Computed values

When a supported Nb_5 cluster on bare c-TaN(100) with a distorted substrate (putative global minimum, unreacted with the surface) is calculated with r²SCAN+rVV10 (remark: this method missed its lab check; rests on an intact structure that is metastable against reacting with the surface; the slab's magnetism may be an artefact; a soft, vacancy-free slab, unlike the real crystal), the energy gain per atom on clustering of isolated adatoms (positive if clustering is favorable) is 1.52 eV, the dissociation energy for loss of one atom as an isolated adatom is 1.49 eV, the E_f/atom, referenced to the bulk metal is 1.13 eV, the average energy per atom needed to remove all atoms of the cluster from the surface to vacuum as free atoms is 5.63 eV and the fragmentation energy into adsorbed clusters of 3 and 2 atoms is 2.51 eV. When a 2-atom Ta cluster on TiN(111), with a full layer of NH in the places of the next N (lowest form found, including any reaction with the surface) is calculated with RPBE (remark: the same calculation in r2SCAN+rVV10 missed its lab check; it reacts with the surface, and a lower structure may well be missing; an idealized termination), the energy gain per atom on clustering of isolated adatoms (positive if clustering is favorable) is 0.07 eV and the E_f/atom, referenced to the bulk metal is -0.15 eV. We ran r²SCAN+rVV10 on a 3-atom Zn cluster on hydroxylated monoclinic HfO2(-111), with 2.3 terminal OH and 2.3 bridging OH per nm² (putative global minimum, unreacted with the surface) (remark: this method missed its lab check) and found that its energy gain per atom on clustering of isolated adatoms (positive if clustering is favorable) is 0.08 eV, its dissociation energy for loss of one atom as an isolated adatom is 0.15 eV, its E_f/atom, referenced to the bulk metal is 1.13 eV and its average energy per atom needed to remove all atoms of the cluster from the surface to vacuum as free atoms is 0.56 eV.